formula  system  functional  remark  energy referenced to the most stable defect geometry with local symmetry 3m [eV]  mean nearest-neighbour distance of iodine [Å]  displacement Δr of I relative to the host lattice site [Å]
2H-MoTe2 (P63/mmc) with I on 6.25% of the Te sites (1.6×10²¹ cm⁻³)  bulk layered crystal, periodic array of neutral dopants, at the undoped r2SCAN+rVV10 lattice, a competing form, site symmetry 3m  r2SCAN+rVV10  not checked against measurements  0.06  2.783  0.03